| Formula | System | Theory | Remark | Result |
|---|---|---|---|---|
| Ru(0001)-p(2×2)-O (θ = 1/4, hcp sites) | surface Ru atom (bonded to 9 Ru, and to Cl of the adsorbate; 1.2 Å below the adsorbate-free surface's top heavy atom; one of 2 alike) beside reacted SiH2Cl2 (split into ClHSi (on O and Ru), H (on Ru) and Cl (on Ru)), coverage 0.99 per nm² | RPBE ΔSCF on r2SCAN+rVV10 geometries | its lab check passed, but had no case like this; other products may be lower | Ru 3d5/2 XPS peak position on a Fermi-referenced binding-energy scale calibrated with one measured line 279.71 eV; XPS chemical shift of Ru 3d5/2 from the substrate component -0.29 eV |
| bare (110) face of RuAl | surface Ru atom (bonded to 6 Al and 4 Ru, and to Si of the adsorbate; 0.1 Å above the adsorbate-free surface's top heavy atom; one of 2 alike) beside intact adsorbed SiH2, coverage 1.00 per nm² | PBEsol ΔSCF on r2SCAN+rVV10 geometries | its lab check passed, but had no case like this; its calibration, in a metal, may not carry over; at best metastable, as a reacted form is lower | Ru 3d5/2 XPS peak position on a Fermi-referenced binding-energy scale calibrated with one measured line 278.79 eV |
| am-SiO2 with a surface OH concentration of 4.1 per nm² | Ru atom (in a molecule with no bond to the surface; bonded to 8 C) of intact adsorbed RuCpEt(CO)2, coverage 0.69 per nm² | r2SCAN ΔSCF on r2SCAN+rVV10 geometries | its lab check passed, but had no case like this; one small patch, and a learned potential made the glass; the surface is metastable, as it has a lower form; its calibration, in a metal, may not carry over; less sure for a transition metal in a compound | Ru 3d5/2 BE (vs. E_vac of the adsorbate-free surface, one-point calibration to experiment) 286.89 eV |